DFT results

## rhombohedral Ti₂GaN (space group No. 166), external pressure of 20 GPa
optB86b-vdW results
volume: 12 Å³ per atom

## MgZn3Se3Te (space group P3m1)
DFT-PBEsol results
CBM effective mass: 0.11 m_0

## monoclinic Cu₂ZnAl₂Se₅ (space group No. 8)
MACE-MPA-0 (machine-learned potential) results
polycrystalline shear modulus in the Voigt-Reuss-Hill approximation: 25.91 GPa
E_Hill: 68.23 GPa
Poisson's ratio (Voigt–Reuss–Hill average): 0.317
v_L (polycrystal): 4.521 km s⁻¹
shear sound speed (polycrystalline): 2.342 km s⁻¹
Debye temperature from elastic constants: 276.3 K

## tetragonal Co₄Ga₃Ge (space group No. 123), under uniaxial strain of +1% in the [110] direction
DFT (LDA) results
near-Fermi-level density of states (DOS, window half-width ≈ 0.2 eV): 0.710 states/eV per atom
degree of spin polarisation around E_F: 20.38 %
largest local magnetic moment (spin contribution): 0.446 Bohr magnetons